* VTaBa₃O₈ [P3̄, No. 147], gap: HSE06, wavelength: 589, thickness: 500: r2SCAN with independent particles and HSE06's gap, where absorption reaches 1 per μm (remark: 0.40 eV above the gap) photon energy at which absorption reaches 1 per μm 5.04 eV